Calculated properties

DFT (PBEsol) gives a neutral O interstitial in RuO2 (space group P42/mnm) (24-atom cell, Ru-rich) a defect formation enthalpy ΔH_f of 4.60 eV.
SevenNet-l3i5 (machine-learned potential) gives a neutral O interstitial in YScSi2O7 (space group C2) (33-atom cell, from the pure elements) a defect formation enthalpy ΔH_f of 1.93 eV.
DFT (PBEsol) gives neutral Se_{S} in Cd2 S1 Se1 (space group R3m) (28-atom cell, chemical potentials of the pure elements) a defect formation enthalpy ΔH_f of 0.12 eV.
PBE+D3(BJ) predicts that neutral Hf_{i} in Hf3 S5 Se1 (space group P3m1) (36-atom cell, chemical potentials of the pure elements) (remark: doubtful) has a defect formation enthalpy ΔH_f of -1.51 eV.
DFT-LDA gives neutral S_{Se} (site 1 of 2) in tungsten sulfoselenide (space group C2/m) (24-atom cell, chemical potentials of the pure elements) (remark: doubtful: it includes the strain energy of another functional's geometry) a defect formation enthalpy ΔH_f of -0.80 eV.
PBE+D3 gives neutral Sn_{Ge} in Ge1 O6 Sn1 Zn2 (space group R3) (40-atom cell, chemical potentials of the pure elements) (remark: doubtful: it includes the strain energy of another functional's geometry) a defect formation enthalpy ΔH_f of -0.11 eV.
PET-MAD-S 1.6 (machine-learned potential) predicts that a neutral N interstitial in YScInN3 (space group P3m1) (24-atom cell, from the pure elements) has a defect formation enthalpy ΔH_f of 3.06 eV.
r2SCAN meta-GGA gives neutral V_{Cs} in NaCl-type cesium chloride (supercell size: 32 atoms, chemical potential limit: Cs-rich) a defect formation enthalpy ΔH_f of 5.73 eV.
PET-OMAD-S (machine-learned potential) gives neutral V_{Si} (next to 5 Si, 3 Ta and 2 W) in Si4 Ta1 W1 (space group Cmmm) (36-atom cell, chemical potentials of the pure elements) a defect formation enthalpy ΔH_f of 2.68 eV.
DFT-LDA gives neutral V_{Sb} in Br1 Cd1 S2 Sb1 (space group C2/m) (30-atom cell, chemical potentials of the pure elements) a defect formation enthalpy ΔH_f of 3.51 eV.
r2SCAN+D3(BJ) gives neutral V_{Al} in Al1 N4 Sc3 (space group C2/m) (32-atom cell, chemical potentials of the pure elements) (remark: doubtful: it includes the strain energy of another functional's geometry) a defect formation enthalpy ΔH_f of 8.34 eV.
DFT-LDA gives a neutral H interstitial in rutile HfO2 (space group P42/mnm) (24-atom cell, O-rich) a defect formation enthalpy ΔH_f of 2.01 eV.
DFT (PBEsol) predicts that a neutral In vacancy (site 2 of 3) in In3AlO6 (space group R3) (40-atom cell, from the pure elements) has a defect formation enthalpy ΔH_f of 8.32 eV.
r2SCAN meta-GGA gives a neutral N vacancy (site 3 of 3) in Sc7InN8 (space group C2/m) (32-atom cell, from the pure elements) (remark: doubtful: it includes the strain energy of another functional's geometry) a defect formation enthalpy ΔH_f of 3.29 eV.
DFT (PBEsol) gives neutral P_{Al} in Al1 In1 P1 Sb1 (space group P3m1) (36-atom cell, chemical potentials of the pure elements) (remark: doubtful) a defect formation enthalpy ΔH_f of 1.74 eV.
PW91 gives neutral V_{Ga} (site 3 of 6) in Al1 Ga3 N4 (space group Cm) (32-atom cell, chemical potentials of the pure elements) (remark: doubtful: it includes the strain energy of another functional's geometry) a defect formation enthalpy ΔH_f of 7.08 eV.